Computed values

## monoclinic Al3Cu (C2/m, no. 12), lattice fixed to that of AgAl3
GGA-PBE results
avg. NN distance r_NN: 2.799 Å
average distance from the Cu site to its 12 nearest neighbors: 2.860 Å

## Pb3STe2 (I4/mmm), +1.6% biaxial strain in the (001) plane, other dimensions held
r²SCAN results
avg. NN distance r_NN: 3.079 Å
d_min(S–first shell): 2.954 Å
distance from sulfur to the furthest atom in its first coordination sphere: 3.243 Å

## S6Sn2Ti, two-dimensional structure, biaxial strain ε_∥ = +0.75%
GGA-PBE results
avg. NN distance r_NN: 2.523 Å
thickness between the outermost atoms: 2.954 Å
d_min(Ti–first shell): 2.474 Å
distance from titanium to the furthest atom in its first coordination sphere: 2.497 Å

## orthorhombic ordered Ba0.5Sr0.5RuO3 (Imm2, no. 44), (001) plane strained biaxially by -2.4%, remaining dimensions unchanged
GGA-PBE results
avg. NN distance r_NN: 2.098 Å
d_min(Sr–first shell): 2.516 Å
distance from strontium to the furthest atom in its first coordination sphere: 3.187 Å

## tin diselenide (SnSe2), two-dimensional structure, biaxial strain ε_∥ = +2.4%
GGA-PBE results
avg. NN distance r_NN: 2.772 Å
thickness between the outermost atoms: 3.132 Å
d_min(Se–first shell): 2.772 Å
distance from selenium to the furthest atom in its first coordination sphere: 2.772 Å

## cubic HfLaNaO6Zr (F-43m, no. 216), lattice fixed to that of NaLaHfTiO6
r²SCAN results
avg. NN distance r_NN: 2.146 Å
average distance from the Zr site to its 6 nearest neighbors: 1.996 Å

## ZrNbF6 (Fm-3m), +1% biaxial strain in the (111) plane, other dimensions held
GGA-PBE results
avg. NN distance r_NN: 2.097 Å
d_min(Zr–first shell): 2.094 Å
distance from zirconium to the furthest atom in its first coordination sphere: 2.094 Å

## monoclinic Nb5Zr (P2/m, no. 10), +1.5% [010] uniaxial strain, lateral dimensions fixed
GGA-PBE results
avg. NN distance r_NN: 2.846 Å
d_min(Zr–first shell): 2.936 Å
distance from zirconium to the furthest atom in its first coordination sphere: 3.421 Å

## trigonal chromium(III) telluride (Cr2Te3) (P-31c, no. 163), (0001) plane strained biaxially by +3%, remaining dimensions unchanged
GGA-PBEsol results
avg. NN distance r_NN: 2.722 Å
d_min(Te–first shell): 2.718 Å
distance from tellurium to the furthest atom in its first coordination sphere: 2.763 Å

## hexagonal Co3Ge2SiZr3 (P-6, no. 174), lattice fixed to that of Ti3Co3Ge2Si
GGA-PBEsol results
avg. NN distance r_NN: 2.413 Å
average distance from the Zr site to its 15 nearest neighbors: 2.833 Å

## NbZrSn2O8 (P-4m2), on the lattice of NbZrTi2O8
GGA-PBEsol results
avg. NN distance r_NN: 2.043 Å
average distance from the Sn site to its 4 nearest neighbors: 2.059 Å

## orthorhombic ordered AlP0.25Sb0.75 (Amm2, no. 38), lattice fixed to that of Ga4PSb3
GGA-PBE results
avg. NN distance r_NN: 2.549 Å
average distance from the Al site to its 4 nearest neighbors: 2.621 Å

## monoclinic C3HfN3Ti5 (Pm, no. 6), under +4.5% shear between [001] and [010]
GGA-PBE results
avg. NN distance r_NN: 2.116 Å
d_min(N–first shell): 2.089 Å
distance from nitrogen to the furthest atom in its first coordination sphere: 2.264 Å

## tetragonal Li3Pd (I4/mmm, no. 139), lattice fixed to that of Li3In
GGA-PBEsol results
avg. NN distance r_NN: 2.903 Å
average distance from the Pd site to its 12 nearest neighbors: 2.937 Å

## orthorhombic Al2CuRu (Cmme, no. 67), under +4.5% shear between [010] and [001]
GGA-PBE results
avg. NN distance r_NN: 2.555 Å
d_min(Ru–first shell): 2.568 Å
distance from ruthenium to the furthest atom in its first coordination sphere: 3.187 Å

## monoclinic Au2PbS3 (Cc, no. 9), lattice fixed to that of Au2SnS3
GGA-PBE results
avg. NN distance r_NN: 2.377 Å
average distance from the Pb site to its 4 nearest neighbors: 2.582 Å